compound; space group; functional; remark; E_f [eV/atom]; observed
Al4TeSe2S; P3m1; SevenNet-l3i5+D3(BJ) (machine-learned potential); -; -0.59; -
In2GaAlO6; R3; r²SCAN; -; -2.22; -
InGaSeTe; R3m; PBE+D4; -; -0.37; -
NaLiBi2O6; R32; GGA-PBE; doubtful: it includes the strain energy of another functional's geometry; -1.11; -
LiInIr4O8; F-43m; GGA-PBE; -; -0.72; -
TiVWGe6; P2; RPBE; -; -0.13; -
InB5As6; Amm2; PET-MAD-S 1.6 (machine-learned potential); doubtful: it includes the strain energy of another functional's geometry; 0.44; -
YSc2AlN4; P1; DFT-LDA; -; -2.17; -
Li8CrO6; R-3; GGA-PBEsol; -; -1.95; -
MnFe3B4; Pm; DFT-LDA; doubtful: it includes the strain energy of another functional's geometry; -0.51; -
Sn2GeSi; Pmm2; SCAN; -; 0.14; -
CuTlF4; R-3m; GGA-PBEsol; -; -1.48; -
Ru4Ir; I4/mmm; PET-OMat-S (machine-learned potential); -; 0.06; -
La2YAlO6; P4/mmm; GGA-PBE; -; -3.06; -
GeSi8C; Imm2; PBE+D3(BJ); doubtful: it includes the strain energy of another functional's geometry; 0.18; -
zinc silicon phosphide (ZnSiP2); P3m1; rVV10; -; -0.19; ZnSiP2 (I-42d): formation enthalpy = -123.9 kJ/mol
MoReSe4; P-6m2; PET-OMat-S (machine-learned potential); doubtful: it includes the strain energy of another functional's geometry; -0.39; -
GeZrSi2O8; I-4m2; GGA-PBE; -; -2.44; -
Sn2Ge2SSe3; Pm; r2SCAN+rVV10; -; -0.36; -
NaBaCoF6; Cc; PBE+U; -; -3.10; -
Sn2SiGe3; P3m1; r²SCAN; -; 0.11; -
Li4InVO6; Cm; GGA-PBEsol; -; -2.10; -
CuMnSb; I-4m2; SCAN; doubtful: it includes the strain energy of another functional's geometry; -0.12; -
GePb7; P-43m; r²SCAN; -; 0.20; -